Crystal & Symmetry & Case & Theory & E_vac − E_VBM [eV] \\
\hline
BiAsSe3 & R3m & (0001) surface, ending in Se over As, from the bulk band edges & HSE06 & 5.72 \\
Mg₂SnGeP₄(110) & I4̄, No. 82 & P-terminated, with MgSn beneath, from the bulk band edges & HSE06 & 5.76 \\